Simulation summary

B3LYP-D4/C-PCM with 12 explicit outer waters run on aqueous [Hg(C2HO4)(H2O)5]⁺, octahedral, singlet, ligand bound by 1 carboxyl O, protonated at carboxyl O; ligand, in any protonation state: oxalate finished: mean coordination bond length ⟨Hg–O(carboxyl)⟩ = 2.280 Å, mean bond length ⟨Hg–Ow⟩ = 2.469 Å, total number of HBs donated to the outer solvating waters = 11, number of hydrogen bonds donated to the solute by outer-shell water molecules = 5